Compound	Symmetry	Functional	Result
Ag3AuO2	R-3m	r²SCAN	calculated density 8.61 g/cm3; signed distance to the hull of all other phases (positive above) 21 meV per atom; cohesive energy 3.10 eV per atom
Pd2BaLi4	No. 139	r²SCAN	heat of formation -0.18 eV per atom